Simulation summary

Within PBEsol, HfMoN2 [P-6] is found to have a volume of 11 Å³/atom.